With PBE+D3(BJ), we obtain for a freestanding sheet of gallium selenide (GaSe) (two monolayers in the same orientation, selenium above selenium) an electron affinity of 3.91 eV.